At the r2SCAN+SOC level, LuWO4 (lutetium tungsten oxide) [P2/c, monoclinic] (at 15 GPa) shows a computed energy band gap of 0.00 eV. At the SCAN+rVV10 level, Y2SiTe [I4_1/amd, tetragonal] shows a computed energy band gap of 0.00 eV. According to LDA, ZrHf2SSe5 [P3m1] (at 1.5 GPa) has a computed energy band gap of 0.19 eV. According to HSE06, K2GeClBr3 [Immm, orthorhombic] has a computed energy band gap of 1.75 eV. According to PBEsol, LiAgCu [Imm2] has a computed energy band gap of 0.00 eV. According to HSE06@PBE, NaSbN2 [R-3m] has a computed energy band gap of 2.68 eV. According to PBEsol+DMFT, Zr3TiPb2O4 [Amm2] has a computed energy band gap of 0.00 eV. At the MN12-SX level, YPdP (yttrium palladium phosphide) [P6_3/mmc, hexagonal] shows a computed energy band gap of 0.00 eV. At the BEEF-vdW level, stannite Cu2CdSiTe4 [I-42m] shows a computed energy band gap of 0.29 eV. According to HSE06+D3(BJ), LiH4WNS4 [I-4, tetragonal] has a computed energy band gap of 2.65 eV. At the GLLB-SC level, V2MoO8 (vanadium molybdenum oxide) [Cmm2, orthorhombic] ((001) biaxial strain, ε_∥ = +2%, ε_⊥ = 0) shows a computed energy band gap of 2.34 eV. According to HSE06, Ti6GaSi (titanium gallium silicide) [P-6m2, hexagonal] has a computed energy band gap of 0.00 eV. According to PBEsol+SOC, intermetallic HfRu2Ti [P4/mmm, tetragonal] has a computed energy band gap of 0.00 eV. According to LDA, intermetallic Pd3In [R-3m, rhombohedral] has a computed energy band gap of 0.00 eV. According to HSE06, ScGaAl2N4 [P-42m] has a computed energy band gap of 4.29 eV. According to HSE06, Rb2PbAs2 (rubidium lead arsenide) [Ibam, orthorhombic] has a computed energy band gap of 1.16 eV. At the DSH level, tetragonal PbTiO3 [P4mm] shows a computed energy band gap of 3.59 eV. At the HSE06 level, Zr2NbC2N [I4/mmm, tetragonal] shows a computed energy band gap of 0.00 eV. At the r2SCANh+SOC level, CdSnO3 [C2/m] shows a computed energy band gap of 2.18 eV. Experimentally, CdSnO3 (perovskite) has a band gap of 3.0 eV. At the PBEsol level, NiGaP (nickel gallium phosphide) [F-43m, cubic] shows a computed energy band gap of 0.00 eV. According to r2SCAN, AlInTe2 (aluminum indium telluride) [P4/mmm, tetragonal] has a computed energy band gap of 0.00 eV. According to HSEsol, intermetallic Ta2PtCu3 [R-3m, rhombohedral] (in the Ta2PtAl3 lattice) has a computed energy band gap of 0.00 eV. According to r2SCANh, InN [F-43m] (-2.4% biaxial strain in the (001) plane) has a computed energy band gap of 0.41 eV. Experimentally, unstrained InN (zincblende, F-43m) has a band gap of 0.61 eV (direct). According to PBEsol, intermetallic Hf4RhIn [P4/mmm, tetragonal] (biaxially strained by +1.2% in the (001) plane) has a computed energy band gap of 0.00 eV. At the HISS level, intermetallic TiPd7 [Fm-3m, cubic] ((001) biaxial strain, ε_∥ = +3%, ε_⊥ = 0) shows a computed energy band gap of 0.00 eV. At the PBE0 level, CsLiCu2Br4 (cesium lithium copper bromide) [I222, orthorhombic] shows a computed energy band gap of 4.50 eV. According to DD-r2SCANH, Li2ThGeS4 [P2/m] has a computed energy band gap of 2.11 eV. At the sX-LDA level, Ga2AlP2As [Cm] shows a computed energy band gap of 1.73 eV. According to HSE06, intermetallic RhZn2Ga [P6_3/mmc, hexagonal] has a computed energy band gap of 0.00 eV. According to r2SCAN, Na2Pb2S3 [C2/m] (+1.5% uniaxial strain along [001]) has a computed energy band gap of 1.51 eV. At the PBE0 level, CaZnGa4O8 (calcium zinc gallium oxide) [F-43m, cubic] shows a computed energy band gap of 4.93 eV. According to PBEsol, Al2NP [R3m, rhombohedral] (at 7.5 GPa) has a computed energy band gap of 0.00 eV.